Computed values

## EuCuSeF (P4/nmm)
r2SCAN meta-GGA results
bulk modulus: 69 GPa